Simulation summary

Compound	Case	Theory	Remark	d(C_ads–Al_surf), shortest [Å]	net Bader charge of the adsorbed molecule [e]
amorphous Al2O3 with 7.2 OH per nm²	1,3-diisopropylimidazol-2-ylidene adsorbed, 2.22 nm² cell	r²SCAN+rVV10	one patch of a glass that a learned potential made; the slab has a lower form	2.11	0.05